Calculated properties

Task: estimate the DFT (PBEsol) result for ZrCoN2 in R-3m (remark: not the ground state).
Answer: density ρ 7.591 g/cc, average distance from each atom to its closest neighbor 2.123 angstrom, lattice parameter along the a axis 3.179 angstrom, c-axis length 13.36 angstrom and Co-site bond length averaged over the 6 nearest neighbours 2.097 angstrom